Calculated properties

1. rutile titanium dioxide, Vac_Ti, charge 0, spin 1, about C1 symmetry, nucleus: Ti with 6 O at 1.80 to 2.06 Å, 4.04 Å from the atom with the most spin: DFT-HSE06 (remark: the state is in doubt) isotropic part of the ⁴⁷Ti hyperfine tensor -0.34 MHz, anisotropic HFCC b(⁴⁷Ti) in A∥ = A_iso + 2b -0.10 MHz, atomic spin population (Voronoi partitioning) 0.000 electrons